formula & symmetry & theory & enthalpy of mixing ΔH$_{mix}$ from the Pmm2 end members KMg$_3$CdP$_3$ and RbMg$_3$CdP$_3$ [meV per atom] \\
\hline
Cd$_2$Mg$_6$KRbP$_6$ & Fmm2, #42 & PBEsol & 0.359 \\